Task: estimate the HSE06 at r2SCAN's lattice result for Sn on C's site next to interstitial C in C in Fd-3m (charge +1, Cs symmetry) (remark: the defect has a further local mode, which wasn't calculated).
Answer: ⟨d(C–C)⟩ over 2 C neighbors of the defect C 1.324 angstrom

Q: What does r2SCAN give for a complex of a vanadium-for-Si substitution and a C-on-Si antisite in 4H-silicon carbide in P63mc (4H polytype, -1 charge state, C1 symmetry) (remark: the defect has a further local mode, which wasn't calculated)?
A: The mean C–C distance (defect C to 2 neighbours, 96-site cell, 1 k-point) is 1.637 angstrom and the net integrated spin magnetization is 2 μB.